Calculated properties

AcTcPO in P4/nmm was studied in r²SCAN, where its mean Bader atomic volume of actinium equals 22.8 Å^3, its mean Bader atomic volume of technetium equals 17.4 Å^3, its mean Bader atomic volume of phosphorus equals 21.7 Å^3 and its mean Bader atomic volume of oxygen equals 14.4 Å^3.

Within r²SCAN+rVV10, C₁₁H₉N₅O₈ in Cc is found to have a mean Bader atomic volume of carbon of 8.7 Å^3, a mean Bader atomic volume of hydrogen of 4.0 Å^3, a mean Bader atomic volume of oxygen of 15.6 Å^3 and a mean Bader atomic volume of nitrogen of 9.9 Å^3.

Within r²SCAN, TiWAs₄ in Cm is found to have a mean Bader atomic volume of titanium of 9.8 Å^3, a mean Bader atomic volume of tungsten of 14.8 Å^3 and a mean Bader atomic volume of arsenic of 19.7 Å^3.

Mn₂Ga₅ in P4/mbm was studied in r²SCAN, where its mean Bader atomic volume of manganese equals 12.1 Å^3 and its mean Bader atomic volume of gallium equals 15.9 Å^3.

LiSr₂Ge₃ in Fddd was studied in r²SCAN, where its mean Bader atomic volume of lithium equals 3.9 Å^3, its mean Bader atomic volume of strontium equals 21.0 Å^3 and its mean Bader atomic volume of germanium equals 34.6 Å^3.

Within r²SCAN+U+rVV10, C6H12CaMnO12 in C2/c is found to have a mean Bader atomic volume of calcium of 11.5 Å^3, a mean Bader atomic volume of manganese of 10.1 Å^3, a mean Bader atomic volume of hydrogen of 3.0 Å^3, a mean Bader atomic volume of carbon of 6.3 Å^3 and a mean Bader atomic volume of oxygen of 16.3 Å^3.

YZrTe₃ in P2₁/m was studied in r²SCAN+rVV10, where its mean Bader atomic volume of yttrium equals 16.5 Å^3, its mean Bader atomic volume of zirconium equals 16.2 Å^3 and its mean Bader atomic volume of tellurium equals 38.5 Å^3.

ScZr₄In₅ in P4/mmm was studied in r²SCAN, where its mean Bader atomic volume of scandium equals 13.9 Å^3, its mean Bader atomic volume of zirconium equals 18.5 Å^3 and its mean Bader atomic volume of indium equals 26.5 Å^3.

ThGaAl in P6̄m2 was studied in r²SCAN, where its mean Bader atomic volume of thorium equals 25.6 Å^3, its mean Bader atomic volume of gallium equals 27.9 Å^3 and its mean Bader atomic volume of aluminum equals 14.7 Å^3.

Within r²SCAN, Hf₃Zr₂ in Cmcm is found to have a mean Bader atomic volume of hafnium of 24.4 Å^3 and a mean Bader atomic volume of zirconium of 20.4 Å^3.

SrSn₃Sb₄ in Pnma was studied in r²SCAN+rVV10, where its mean Bader atomic volume of strontium equals 20.1 Å^3, its mean Bader atomic volume of tin equals 29.8 Å^3 and its mean Bader atomic volume of antimony equals 36.8 Å^3.

C14H19NO5S in P21 was studied in r²SCAN+rVV10, where its mean Bader atomic volume of carbon equals 9.3 Å^3, its mean Bader atomic volume of hydrogen equals 6.6 Å^3, its mean Bader atomic volume of oxygen equals 16.3 Å^3, its mean Bader atomic volume of nitrogen equals 13.4 Å^3 and its mean Bader atomic volume of sulfur equals 4.3 Å^3.

YFe₂AlC in Cmcm was studied in r²SCAN, where its mean Bader atomic volume of yttrium equals 14.0 Å^3, its mean Bader atomic volume of iron equals 16.8 Å^3, its mean Bader atomic volume of aluminum equals 10.3 Å^3 and its mean Bader atomic volume of carbon equals 14.0 Å^3.

Within r²SCAN, Y4CoBi in P21/c is found to have a mean Bader atomic volume of yttrium of 20.7 Å^3, a mean Bader atomic volume of cobalt of 35.9 Å^3 and a mean Bader atomic volume of bismuth of 44.5 Å^3.

Within r²SCAN, Zr₃CoAl₃Sn₂ in P6̄2m is found to have a mean Bader atomic volume of zirconium of 16.2 Å^3, a mean Bader atomic volume of cobalt of 24.3 Å^3, a mean Bader atomic volume of aluminum of 11.6 Å^3 and a mean Bader atomic volume of tin of 31.3 Å^3.

Within r²SCAN, Na₂CuZnF₈ in Cmmm is found to have a mean Bader atomic volume of sodium of 7.7 Å^3, a mean Bader atomic volume of copper of 6.9 Å^3, a mean Bader atomic volume of zinc of 8.4 Å^3 and a mean Bader atomic volume of fluorine of 14.8 Å^3.

C₁₆H₁₇NO₄SZn in P2₁ was studied in r²SCAN+rVV10, where its mean Bader atomic volume of nitrogen equals 12.1 Å^3, its mean Bader atomic volume of hydrogen equals 6.3 Å^3, its mean Bader atomic volume of zinc equals 10.2 Å^3, its mean Bader atomic volume of carbon equals 10.1 Å^3, its mean Bader atomic volume of oxygen equals 15.4 Å^3 and its mean Bader atomic volume of sulfur equals 15.9 Å^3.

Within r²SCAN, Ba4TiSn3Si12O36 in P312 is found to have a mean Bader atomic volume of barium of 26.3 Å^3, a mean Bader atomic volume of titanium of 6.7 Å^3, a mean Bader atomic volume of tin of 9.4 Å^3, a mean Bader atomic volume of silicon of 2.8 Å^3 and a mean Bader atomic volume of oxygen of 16.3 Å^3.

Cu₂ZrGa in Fm3̄m was studied in r²SCAN, where its mean Bader atomic volume of copper equals 14.8 Å^3, its mean Bader atomic volume of zirconium equals 13.6 Å^3 and its mean Bader atomic volume of gallium equals 15.8 Å^3.

C₁₄H₁₀O₂N₄ in P1̄ was studied in r²SCAN+rVV10, where its mean Bader atomic volume of carbon equals 9.3 Å^3, its mean Bader atomic volume of hydrogen equals 6.3 Å^3, its mean Bader atomic volume of oxygen equals 13.9 Å^3 and its mean Bader atomic volume of nitrogen equals 14.8 Å^3.

C14 HfFe₂ in P6₃/mmc was studied in r²SCAN, where its mean Bader atomic volume of hafnium equals 14.4 Å^3 and its mean Bader atomic volume of iron equals 14.6 Å^3.

Within r²SCAN, MoCoB₃ in Cmcm is found to have a mean Bader atomic volume of molybdenum of 11.1 Å^3, a mean Bader atomic volume of cobalt of 9.2 Å^3 and a mean Bader atomic volume of boron of 7.1 Å^3.

CuAuSn in I4/mmm was studied in r²SCAN, where its mean Bader atomic volume of copper equals 12.3 Å^3, its mean Bader atomic volume of gold equals 22.1 Å^3 and its mean Bader atomic volume of tin equals 19.7 Å^3.

Within r²SCAN, Ba₂Ge₃ in Imm2 is found to have a mean Bader atomic volume of barium of 30.3 Å^3 and a mean Bader atomic volume of germanium of 33.3 Å^3.

Ca₅Au₃ in I4/mcm was studied in r²SCAN, where its mean Bader atomic volume of calcium equals 16.8 Å^3 and its mean Bader atomic volume of gold equals 45.3 Å^3.

Within r²SCAN, Na₂PuS₃ in C2/m is found to have a mean Bader atomic volume of sodium of 9.4 Å^3, a mean Bader atomic volume of plutonium of 18.8 Å^3 and a mean Bader atomic volume of sulfur of 33.4 Å^3.

Within r²SCAN+rVV10, Cs₃Na₂CuAs₂ in P6₃/mmc is found to have a mean Bader atomic volume of cesium of 39.9 Å^3, a mean Bader atomic volume of sodium of 13.3 Å^3, a mean Bader atomic volume of copper of 24.1 Å^3 and a mean Bader atomic volume of arsenic of 49.6 Å^3.

BaZn₄Sn₃ in P4/mmm was studied in r²SCAN, where its mean Bader atomic volume of barium equals 28.0 Å^3, its mean Bader atomic volume of zinc equals 19.0 Å^3 and its mean Bader atomic volume of tin equals 29.5 Å^3.

Cm2SeCl4 in C2/c was studied in r²SCAN+rVV10, where its ⟨V_Bader⟩(Cm) equals 19.0 Å^3, its mean Bader atomic volume of selenium equals 28.7 Å^3 and its mean Bader atomic volume of chlorine equals 27.3 Å^3.

Mn₅Si in P4/mmm was studied in r²SCAN, where its mean Bader atomic volume of manganese equals 13.1 Å^3 and its mean Bader atomic volume of silicon equals 13.0 Å^3.

Within r²SCAN+U, RbMn₂Ti₂O₇ in Imm2 is found to have a mean Bader atomic volume of rubidium of 22.9 Å^3, a mean Bader atomic volume of manganese of 9.2 Å^3, a mean Bader atomic volume of titanium of 7.7 Å^3 and a mean Bader atomic volume of oxygen of 14.4 Å^3.

C₄H₄Al₂Br₆N₂ in P2₁/c was studied in r²SCAN+rVV10, where its mean Bader atomic volume of aluminum equals 5.0 Å^3, its mean Bader atomic volume of carbon equals 10.4 Å^3, its mean Bader atomic volume of nitrogen equals 13.8 Å^3, its mean Bader atomic volume of hydrogen equals 5.6 Å^3 and its mean Bader atomic volume of bromine equals 42.1 Å^3.